Simulation summary

[r2SCAN+rVV10] wurtzite AlN(0001) capacitor with shorted IrAl(110) electrodes, 8 cation planes thick, CsCl-type IrAl strained to fit the film, abrupt single-domain model, polarized from bottom to top, with one N moved from the film's outermost layer into the electrode at the bottom interface, one per 83 Å², neutral cell (remark: not checked against measurements; the electrode is strained by up to 5.8%; an electrode reconstructed; the defect may be spread over several sites): defect-induced change in total Bader electron population of the top electrode's host atoms = 0.23, d_pen of the moved N past the electrode's first metal plane = 0.97 Å